| Compound | Space group | Case | Functional | Result |
|---|---|---|---|---|
| ZnPb3 intermetallic | #221 | - | GGA-PBEsol | maximum zone-centre vibrational frequency of the computational cell 82.87 cm-1 |
| Fe2GeSi | #4 | (001) surface, 9.2-Å-thick slab | GGA-PBE | vacuum work function 4.53 eV |
| SiGe | #156 | (11-20) surface, 4.0-Å-thick slab passivated with hydrogen | LDA | calculated lowest direct bandgap 1.993 eV |
| AlGaNAs | #160 | (11-20) surface, 3.5-Å-thick slab | GGA-PBEsol | electron affinity (EA) 3.26 eV |